DFT results

crystal	symmetry	system	theory	remark	result
Mg3MoO6	R3	interstitial Co	DFT-r2SCAN	-	E_bind (single Co interstitial) -1.64 eV; relaxation volume Ω_rel of an interstitial cobalt atom 8.5 Å³; ΔM_tot of the cell on adding one Co atom 1 μ_B
Nb4O5	P42/nmc	interstitial Co	DFT-r2SCAN	may include the filling of a band	E_bind (single Co interstitial) -3.44 eV
Fe2Pt	I41/amd	interstitial Co	DFT-r2SCAN	with the framework broken	E_bind (single Co interstitial) -1.97 eV
Zr3GaC	Cmcm	interstitial Co	DFT-PBEsol	-	E_bind (single Co interstitial) -1.66 eV; relaxation volume Ω_rel of an interstitial cobalt atom 13.3 Å³; ΔM_tot of the cell on adding one Co atom 0.00 μ_B
yttrium tantalum nitride (YTa3N6)	P2_1/m	interstitial Co	DFT-r2SCAN	may include the filling of a band	E_bind (single Co interstitial) -1.01 eV
columbite-type magnesium metavanadate	-	interstitial Co	DFT-r2SCAN	-	E_bind (single Co interstitial) -0.17 eV; relaxation volume Ω_rel of an interstitial cobalt atom 9.4 Å³; ΔM_tot of the cell on adding one Co atom 3 μ_B
orthorhombic Ru2Ge3	-	interstitial Co	DFT (LDA)	may include the filling of a band	E_bind (single Co interstitial) -1.51 eV
Fe-Ni compound Fe7Ni3	C2/m	interstitial Co	DFT-r2SCAN	with one Fe atom pushed out of its site, with the framework broken	E_bind (single Co interstitial) -2.58 eV
Hg3CdTe4	P-43m	interstitial Co	r2SCAN+rVV10	-	E_bind (single Co interstitial) -1.96 eV; relaxation volume Ω_rel of an interstitial cobalt atom 4.6 Å³; ΔM_tot of the cell on adding one Co atom 1.06 μ_B
cubic lutetium oxide	-	interstitial Co	DFT-r2SCAN	-	E_bind (single Co interstitial) -4.46 eV; relaxation volume Ω_rel of an interstitial cobalt atom 11.6 Å³; ΔM_tot of the cell on adding one Co atom 1 μ_B
barium palladium antimonide (Ba2Pd9Sb3)	C2/c	interstitial Co	DFT-r2SCAN	with the framework broken	E_bind (single Co interstitial) -1.35 eV
Ba4(CN2)N2	Pnma	interstitial Co	DFT-r2SCAN	-	E_bind (single Co interstitial) -1.32 eV; relaxation volume Ω_rel of an interstitial cobalt atom 25.2 Å³; ΔM_tot of the cell on adding one Co atom 1 μ_B
δ-dinickel silicide	-	interstitial Co	DFT (LDA)	-	E_bind (single Co interstitial) -3.10 eV; relaxation volume Ω_rel of an interstitial cobalt atom 16.6 Å³; ΔM_tot of the cell on adding one Co atom 0.00 μ_B
La2NiO4	Cmce	interstitial Co	r2SCAN+U	with the framework broken	E_bind (single Co interstitial) -4.30 eV
niobium aluminum carbide (Nb3AlC2)	P6_3/mmc	interstitial Co	DFT (LDA)	-	E_bind (single Co interstitial) -0.48 eV; relaxation volume Ω_rel of an interstitial cobalt atom 6.3 Å³; ΔM_tot of the cell on adding one Co atom 0.00 μ_B
MgMo2O7	P21/c	interstitial Co	DFT-r2SCAN	-	E_bind (single Co interstitial) -2.07 eV; relaxation volume Ω_rel of an interstitial cobalt atom -6.1 Å³; ΔM_tot of the cell on adding one Co atom 1 μ_B
magnesium zinc telluride (MgZn4Te5)	P3m1	interstitial Co	r2SCAN+rVV10	with one Zn atom pushed out of its site, with the framework broken	E_bind (single Co interstitial) -2.47 eV
indium aluminum nitride (In3AlN4)	Cm	interstitial Co	DFT-r2SCAN	may include the filling of a band, with the framework broken	E_bind (single Co interstitial) -3.35 eV
Zr4N	Cmce	interstitial Co	DFT-r2SCAN	-	E_bind (single Co interstitial) -1.00 eV; relaxation volume Ω_rel of an interstitial cobalt atom 14.0 Å³; ΔM_tot of the cell on adding one Co atom 1.23 μ_B
Hf4SiN3	P6_3/mmc	interstitial Co	DFT-r2SCAN	with the framework broken	E_bind (single Co interstitial) 0.83 eV
Co8Ga	I4/mmm	interstitial Co	DFT-r2SCAN	with the framework broken	E_bind (single Co interstitial) -3.73 eV
Sr3Sn5	Cmcm	interstitial Co	DFT-r2SCAN	-	E_bind (single Co interstitial) -1.73 eV; relaxation volume Ω_rel of an interstitial cobalt atom 20.0 Å³; ΔM_tot of the cell on adding one Co atom 0.90 μ_B